Calculated properties

1. hexagonal LaYO<sub>3</sub> (#187): HSE06 theoretical band gap 3.15 eV
2. AuZnIn (F-43m): SCAN density of states within about 0.2 eV of the Fermi level 0.324 states/eV per atom, mean Fermi velocity 13.00 10⁵ m/s